| compound | space group | theory | remark | formation energy referenced to the P4/mbm phases of KMnCl3 and RbMnCl3 [meV atom⁻¹] |
|---|---|---|---|---|
| orthorhombic Cl6KMn2Rb | Cmmm, no. 65 | PBEsol+SOC | doubtful: it includes the strain energy of another functional's geometry | 2.229 |